Formula; System; Method; Remark; Result
Pd on free-standing 1L h-BN with a V_B under +4% biaxial strain (tensile); adatom at its binding site; r²SCAN+rVV10; this method missed its lab check; distance from the sheet's mid-plane 0.96 Å
one Ag adatom on freestanding perfect 1H-WSe₂ monolayer with the in-plane lattice expanded by 6% biaxially; adatom at its binding site; r²SCAN+rVV10; this method missed its lab check; distance from the sheet's mid-plane 3.20 Å
free-standing monolayer 1H-MoS₂ with a 21.8°, S-S-bonded 5-7 tilt boundary and one adsorbed Pb atom; adatom at its binding site; r²SCAN+rVV10; this method missed its lab check; distance from the sheet's mid-plane 3.39 Å
one rhenium atom on free-standing graphene with a single carbon vacancy whose 3 rim atoms are replaced by nitrogen; at the first-order saddle point of the penetration path; r²SCAN+rVV10; -; "distance from the sheet's mid-plane 0.94 Å; Bader charge of Re 1.31 e; Hirshfeld moment of Re 0.18 μB; net spin moment 0 μB; shortest Re-N distance 1.84 Å; shortest Re-C distance 2.40 Å"
1T-PtS₂ monolayer, free-standing, with adjacent upper-face and lower-face S vacancies at minimum separation and one Pt atom; adatom at its binding site; r²SCAN+rVV10; this method missed its lab check; distance from the sheet's mid-plane 1.52 Å
one Rh atom on free-standing pristine monolayer h-BN, at 4% biaxial tension; at the transition state for passing through; r²SCAN+rVV10; -; "distance from the sheet's mid-plane 0.10 Å; Bader charge of Rh 0.01 e; Hirshfeld moment of Rh 0.70 μB; net spin moment 1 μB; shortest Rh-B distance 1.88 Å; shortest Rh-N distance 1.94 Å"
1T-HfS₂ monolayer, free-standing, with adjacent upper-face and lower-face S vacancies at minimum separation and one Sb atom; adatom at its binding site; r²SCAN+rVV10; this method missed its lab check; distance from the sheet's mid-plane 1.93 Å
one Al atom on free-standing graphene with a divacancy whose 4 rim atoms each carry one H; at the transition state for passing through; r²SCAN+rVV10; -; "distance from the sheet's mid-plane 0.75 Å; Bader charge of Al 1.85 e; Hirshfeld moment of Al 0.54 μB; net spin moment 1 μB; shortest Al-C distance 1.98 Å; deformation energy of the sheet 3.10 eV"
one In adatom on free-standing 1L 1H-MoS₂ with one substitutional Re (Re_Mo); adatom at its binding site; r²SCAN+rVV10; this method missed its lab check; distance from the sheet's mid-plane 3.78 Å
one Na adatom on unsupported graphene with a four-atom hole (a C and its three first neighbours) whose 6 dangling bonds are each passivated by one H; adatom at its binding site; r²SCAN+rVV10; this method missed its lab check; distance from the sheet's mid-plane 1.97 Å
one Re atom on defect-free freestanding single-layer InSe; at its energetically most favourable site; r²SCAN+rVV10; -; "distance from the sheet's mid-plane 0.00 Å; Bader charge of Re -0.43 e; Hirshfeld moment of Re 0.73 μB; net spin moment 1 μB; shortest Re-In distance 2.72 Å"
one Ni atom on free-standing pristine monolayer 1H-MoTe2; at the transition state for passing through; r²SCAN+rVV10; -; "distance from the sheet's mid-plane 0.00 Å; Bader charge of Ni -0.20 e; Hirshfeld moment of Ni 0.00 μB; net spin moment 0 μB; shortest Ni-Mo distance 2.36 Å; shortest Ni-Te distance 2.69 Å"
single Mn atom on free-standing graphene with a six-atom vacancy (one ring removed) whose 6 edge atoms are each terminated by one H; adatom at its binding site; r²SCAN+rVV10; this method missed its lab check; distance from the sheet's mid-plane 1.75 Å
one Co atom on free-standing monolayer 1T-TiS2 with two S vacancies, one in each face and as close as they can be; where it lands; r²SCAN+rVV10; this method missed its lab check; distance from the sheet's mid-plane 1.47 Å
one K atom on free-standing graphene with a divacancy whose 4 rim atoms each carry one H; at the transition state for passing through; r²SCAN+rVV10; -; "distance from the sheet's mid-plane 0.00 Å; Bader charge of K 0.77 e; shortest K-H distance 2.22 Å; shortest K-C distance 2.41 Å; deformation energy of the sheet 3.35 eV"
Au (single atom) / free-standing pristine hexagonal SiO₂ bilayer; at the first-order saddle point of the penetration path; r²SCAN+rVV10; -; "distance from the sheet's mid-plane 2.36 Å; Bader charge of Au -0.02 e; Hirshfeld moment of Au 0.61 μB; net spin moment 1 μB; shortest Au-O distance 2.74 Å; shortest Au-Si distance 3.15 Å"
one Au adatom on freestanding perfect 1H-WSe₂ monolayer with the in-plane lattice expanded by 2% biaxially; adatom at its binding site; r²SCAN+rVV10; this method missed its lab check; distance from the sheet's mid-plane 3.72 Å
isolated Zr atom on suspended single-layer h-BN containing a hexavacancy (one hexagonal ring removed); at its energetically most favourable site; r²SCAN+rVV10; -; "distance from the sheet's mid-plane 0.00 Å; Bader charge of Zr 1.58 e; Hirshfeld moment of Zr 1.23 μB; net spin moment 2 μB; shortest Zr-N distance 2.19 Å; shortest Zr-B distance 2.43 Å"
one Ir adatom on freestanding perfect 1H-MoS₂ monolayer with the in-plane lattice expanded by 6% biaxially; adatom at its binding site; r²SCAN+rVV10; this method missed its lab check; distance from the sheet's mid-plane 1.28 Å
one tungsten atom on free-standing graphene with a single carbon vacancy whose 3 rim atoms are replaced by nitrogen; at its energetically most favourable site; r²SCAN+rVV10; a lower state that displaces an atom of the sheet isn't counted; "distance from the sheet's mid-plane 0.47 Å; Bader charge of W 1.99 e; Hirshfeld moment of W 0.00 μB; net spin moment 0 μB; shortest W-N distance 1.79 Å; shortest W-C distance 1.96 Å"
1T-HfS₂ monolayer, free-standing, with adjacent upper-face and lower-face S vacancies at minimum separation and one Au atom; at the first-order saddle point of the penetration path; r²SCAN+rVV10; -; "distance from the sheet's mid-plane 0.01 Å; Bader charge of Au -0.75 e; Hirshfeld moment of Au 0.01 μB; net spin moment 1 μB; shortest Au-Hf distance 2.56 Å; deformation energy of the sheet 0.73 eV"
single Au atom on free-standing graphene with a six-atom vacancy (one ring removed) whose 6 edge atoms are each terminated by one H; at the first-order saddle point of the penetration path; r²SCAN+rVV10; -; "distance from the sheet's mid-plane 0.00 Å; Bader charge of Au -0.03 e; Hirshfeld moment of Au 0.46 μB; net spin moment 1 μB; shortest Au-H distance 2.03 Å; deformation energy of the sheet 0.63 eV"
single hydrogen atom on a perfect, unsupported hexagonal SiO₂ double layer; where it comes down on the surface; r²SCAN+rVV10; -; "distance from the sheet's mid-plane 3.58 Å; Bader charge of H 0.01 e; magnetic moment in the PAW sphere of H 0.38 μB; shortest distance from the guest H to the sheet's O 2.92 Å; shortest distance from the guest H to the sheet's Si 3.56 Å; largest displacement of an atom of the sheet 0.03 Å"
single Cr atom on freestanding pristine monolayer WSe₂ in the 1H phase; at the first-order saddle point of the penetration path; r²SCAN+rVV10; -; "distance from the sheet's mid-plane 1.50 Å; Bader charge of Cr 0.88 e; Hirshfeld moment of Cr 2.70 μB; net spin moment 2 μB; shortest Cr-Se distance 2.25 Å; shortest Cr-W distance 2.35 Å"